Experiment gives BeTe (F-43m) a band gap of 2.8 eV.
Task: estimate the CAM-B3LYP result for BeTe [F-43m] (on the r2SCAN structure).
Answer: calculated VBM–CBM gap 5.44 eV